Simulation summary

formula  case  functional  remark  total spin population on the Al atoms [electrons]  total spin population on the H atoms [electrons]  total spin population on the N atoms [electrons]  total spin population on the Zn atoms [electrons]
AlN  zinc on the aluminum site complexed with the hydrogen interstitial, q = -1, S = 1/2, approximate Cs symmetry  DD-PBE0 on HSE06 geometries  this charge is never the stable one  0.08  0.54  0.39  0.00